Simulation summary

Task: estimate the HSE06 + one-dimensional multiphonon theory result for the vacancy–iron complex (V_N–Fe_Ga) in hexagonal GaN (μ_tot(q = +3) = 5 μB, μ_tot(q = +2) = 4 μB, q = +3 in a metastable atomic configuration) (remark: one charge would lose its carrier to a band; the repulsion is overstated; depends on where the coupling is taken; such values missed their lab check badly, and real capture can be far faster).
Answer: hole capture cross section by direct multiphonon emission at 300 K for the defect in charge state +2 2e-22 cm², hole capture cross section by direct multiphonon emission at 450 K for the defect in charge state +2 4e-21 cm², direct multiphonon hole capture coefficient at 300 K for the defect in charge state +2 2.1e-15 cm³/s and thermal activation energy of σ_p near 300 K, hole capture by the defect in charge state +2 0.22 eV